{"compound": "gas-phase reaction Al(CH3CH(CH2)CH3)2(hfac) → Al(CH3CH(CH2)CH3)2 + hfac", "system": "hfac: hexafluoroacetylacetonate", "method": "ωB97M(2)//PBE0-D3(BJ)", "remark": "not checked against measurements", "298 K enthalpy of reaction [kJ/mol]": 587.1}
{"compound": "gas-phase reaction BiH2(NHMe) → BiH + MeNH2", "method": "r2SCAN-D4//PBE0-D3(BJ)", "remark": "not checked against measurements; spin-orbit coupling is treated only roughly", "molar enthalpy of reaction, Δ_rH_m, at 298 K [kJ/mol]": -19.9}
{"compound": "gas-phase reaction HfI4 + Si(OOH)(OSiH3)3 → Hf(OOSi(OSiH3)3)I3 + HI", "system": "second reactant: a molecular model of a hydroperoxide; surface modeled: silica", "method": "PW6B95-D3(BJ)//ωB97X-D3(BJ)", "remark": "not checked against measurements; the new group bends back onto the metal, which a surface may not allow", "H(products) − H(reactants) at 298 K [kJ/mol]": -54.6}
{"compound": "gas-phase reaction Ru(dmpd)2 → Ru(dmpd) + dmpd", "system": "dmpd: 2,4-dimethylpentadienyl", "method": "r2SCAN+rVV10//PBE0-D3(BJ)", "remark": "not checked against measurements", "298 K enthalpy of reaction [kJ/mol]": 441.9}
{"compound": "gas-phase insertion reaction of SiH2 with Nb(CH3)3Cl2 giving Nb(SiH2Cl)(CH3)3Cl", "method": "r2SCAN-D4//ωB97X-D3(BJ)", "remark": "the same calculation in ωB97M-V missed its lab check on transition metals' reaction enthalpies; the bond is only partly broken in the product", "H(products) − H(reactants) at 298 K [kJ/mol]": -180.6}
{"compound": "gas-phase reaction NiI2 + H2 → NiHI + HI", "method": "r2SCAN-D4//PBE0-D3(BJ)", "remark": "not checked against measurements", "molar enthalpy of reaction, Δ_rH_m, at 298 K [kJ/mol]": 170.7}
{"compound": "gas-phase reaction HCl + Si(OSiH3)3 → H + SiCl(OSiH3)3", "system": "second reactant: a molecular model of an E′ centre, which is a threefold Si with an unpaired electron; surface modeled: silica", "method": "CCSD(T)//ωB97X-D3(BJ)", "remark": "not checked against measurements", "H(products) − H(reactants) at 298 K [kJ/mol]": -68.6}
{"compound": "the gas-phase silylation TiI4 + SiH4 → Ti(SiH3)I3 + HI", "method": "CCSD(T)//ωB97X-D3(BJ)", "remark": "not checked against measurements", "H(products) − H(reactants) at 298 K [kJ/mol]": 161.4}
{"compound": "gas-phase reaction Ru(C2H5)Cp(CO)2 + HOSiH2OSiH2OH → Ru(OSiH2OSiH2OH)Cp(CO)2 + C2H6", "system": "second reactant: a molecular model of a pair of neighbouring silanols; surface modeled: silica", "method": "ωB97M-V//ωB97X-D3(BJ)", "remark": "not checked against measurements", "H(products) − H(reactants) at 298 K [kJ/mol]": -32.3, "molar Gibbs energy change on reaction at 100 °C and a pressure of 1 bar [kJ/mol]": -12.0, "molar Gibbs energy change on reaction at 200 °C and a pressure of 1 bar [kJ/mol]": -6.3, "molar Gibbs energy change on reaction at 300 °C and a pressure of 1 bar [kJ/mol]": -0.4, "molar Gibbs energy change on reaction at 400 °C and a pressure of 1 bar [kJ/mol]": 5.6}
{"compound": "gas-phase ligand-exchange reaction SiCl4 + SiH4 → SiHCl3 + SiH3Cl", "method": "CCSD(T)//ωB97X-D3(BJ)", "remark": "not checked against measurements", "H(products) − H(reactants) at 298 K [kJ/mol]": -0.2}
{"compound": "gas-phase reaction NiCl2 + NH3 → NiCl(NH2) + HCl", "method": "CCSD(T)//PBE0-D3(BJ)", "remark": "not checked against measurements; the program warned about an electronic state; a large T1 diagnostic", "molar enthalpy of reaction, Δ_rH_m, at 298 K [kJ/mol]": 62.4}
{"compound": "gas-phase reaction Si(CH3)3(N(CH3)2) + cyclo[NHSiH2NHSiH2] → Si(CH3)3(NHSiH2NHSiH2N(CH3)2)", "system": "second reactant: a molecular model of a silazane ring of two Si; surface modeled: silicon nitride", "method": "r2SCAN-D4//ωB97X-D3(BJ)", "remark": "not checked against measurements; a structure keeps a stray imaginary mode", "H(products) − H(reactants) at 298 K [kJ/mol]": -116.7}
{"compound": "gas-phase reaction AlBr3 + H2O → AlBr2(OH) + HBr", "method": "PBE0-D3(BJ)", "remark": "not checked against measurements", "molar enthalpy of reaction, Δ_rH_m, at 298 K [kJ/mol]": 22.7, "reaction entropy change at 298 K, 1 bar [J/(mol K)]": 11}
{"compound": "gas-phase insertion reaction of SiF2 with PtCl2(CO)2 giving Pt(SiClF2)Cl(CO)2", "method": "CCSD(T)//ωB97X-D3(BJ)", "remark": "the same calculation in ωB97M-V missed its lab check on transition metals' reaction enthalpies", "H(products) − H(reactants) at 298 K [kJ/mol]": -265.9}
{"compound": "gas-phase reaction In(iPr)3 → InH(iPr)2 + propene", "method": "r2SCAN-D4//PBE0-D3(BJ)", "remark": "not checked against measurements", "molar enthalpy of reaction, Δ_rH_m, at 298 K [kJ/mol]": 81.6}
{"compound": "the gas-phase reaction Si(nPr)(OMe)3 → SiH(OMe)3 + propene", "method": "r2SCAN-D4//PBE0-D3(BJ)", "remark": "not checked against measurements", "molar enthalpy of reaction, Δ_rH_m, at 298 K [kJ/mol]": 128.8}
{"compound": "gas-phase reaction SiCl2 → SiCl + Cl", "method": "r2SCAN+rVV10//PBE0-D3(BJ)", "298 K enthalpy of reaction [kJ/mol]": 434.2}
{"compound": "the gas-phase reaction tmeda → CH3N(CH3)CH2CH2 + N(CH3)2", "system": "tmeda: tetramethylethylenediamine", "method": "rev-vdW-DF2//PBE0-D3(BJ)", "remark": "not checked against measurements", "298 K enthalpy of reaction [kJ/mol]": 313.2}
{"compound": "the gas-phase ligand exchange CuCl + AlI3 → CuI + AlClI2", "method": "PW6B95-D3(BJ)//ωB97X-D3(BJ)", "remark": "not checked against measurements", "H(products) − H(reactants) at 298 K [kJ/mol]": -53.2}
{"compound": "the gas-phase reaction Ru(EtCp)2 + SiH(NH2)3 → RuH(EtCp) + Si(NH2)3(cyclo[C(CH2CH3)CHCHCHCH])", "system": "second reactant: a molecular model of a hydride on nitride; surface modeled: silicon nitride", "method": "PW6B95-D3(BJ)//ωB97X-D3(BJ)", "remark": "not checked against measurements", "H(products) − H(reactants) at 298 K [kJ/mol]": 365.3}
{"compound": "gas-phase reaction SnCl3(O2CH) → SnHCl3 + CO2", "method": "ωB97M(2)//PBE0-D3(BJ)", "remark": "not checked against measurements", "molar enthalpy of reaction, Δ_rH_m, at 298 K [kJ/mol]": 17.4}
{"compound": "gas-phase reaction Ta((CH3)3CN)(N(CH3)2)3 → Ta((CH3)3CN)(CH3NCH2)(N(CH3)2) + HN(CH3)2", "method": "ωB97M-V//PBE0-D3(BJ)", "remark": "not checked against measurements", "298 K enthalpy of reaction [kJ/mol]": 265.2}
{"compound": "gas-phase reaction Al(Me-amd)(CH3)2 → AlH(CH3)2 + CH3NC(CH3)NCH2", "system": "Me-amd: N,N'-dimethylacetamidinate", "method": "PBE0-D3(BJ)", "remark": "the same calculation in ωB97M-V missed its lab check", "298 K enthalpy of reaction [kJ/mol]": 329.6, "ΔS at 298 K and 1 bar [J/(mol K)]": 185}
{"compound": "gas-phase reaction AlH2(acac) → AlH(acac) + H", "system": "acac: acetylacetonate", "method": "ωB97M-V//PBE0-D3(BJ)", "remark": "not checked against measurements", "298 K enthalpy of reaction [kJ/mol]": 344.6}
{"compound": "gas-phase ligand-exchange reaction RuF5 + AlCl3 → RuClF4 + AlCl2F", "method": "ωB97M-V//ωB97X-D3(BJ)", "remark": "not checked against measurements", "H(products) − H(reactants) at 298 K [kJ/mol]": -83.4, "molar Gibbs energy change on reaction at 100 °C and a pressure of 1 bar [kJ/mol]": -85.7, "molar Gibbs energy change on reaction at 200 °C and a pressure of 1 bar [kJ/mol]": -86.4, "molar Gibbs energy change on reaction at 300 °C and a pressure of 1 bar [kJ/mol]": -87.1, "molar Gibbs energy change on reaction at 400 °C and a pressure of 1 bar [kJ/mol]": -87.9}
{"compound": "gas-phase abstraction SiH(N(CH3)2)3 + OH → Si(N(CH3)2)3 + H2O", "method": "PW6B95-D3(BJ)//ωB97X-D3(BJ)", "H(products) − H(reactants) at 298 K [kJ/mol]": -99.6}
{"compound": "gas-phase reaction Rh(EtCp)(C2H4)2 + H2 → RhH(C2H4)2 + EtCpH", "method": "ωB97M(2)//PBE0-D3(BJ)", "remark": "not checked against measurements; far from the other functionals", "molar enthalpy of reaction, Δ_rH_m, at 298 K [kJ/mol]": 207.7}
{"compound": "silyl-transfer reaction CuCl + SiH4 → Cu(SiH3) + HCl in the gas phase", "method": "r2SCAN-D4//ωB97X-D3(BJ)", "remark": "not checked against measurements", "H(products) − H(reactants) at 298 K [kJ/mol]": 49.0}
{"compound": "gas-phase reaction Ir(acac)(cod) → Ir(acac) + cod", "system": "acac: acetylacetonate, cod: 1,5-cyclooctadiene", "method": "ωB97M(2)//PBE0-D3(BJ)", "remark": "not checked against measurements", "298 K enthalpy of reaction [kJ/mol]": 515.3}
{"compound": "the gas-phase abstraction SnCl4 + CH3 → SnCl3 + CH3Cl", "method": "PW6B95-D3(BJ)//ωB97X-D3(BJ)", "H(products) − H(reactants) at 298 K [kJ/mol]": -17.5}
{"compound": "gas-phase proton-transfer reaction SiHCl3 + CH3CH(CH3)OH → SiHCl2OCH(CH3)2 + HCl", "method": "PBE0-D3(BJ)//ωB97X-D3(BJ)", "H(products) − H(reactants) at 298 K [kJ/mol]": -23.6}
{"compound": "gas-phase addition of NH3 to MoOF4 to form Mo(NH2)(OH)F4", "method": "PBE0-D3(BJ)//ωB97X-D3(BJ)", "remark": "not checked against measurements", "H(products) − H(reactants) at 298 K [kJ/mol]": 53.3}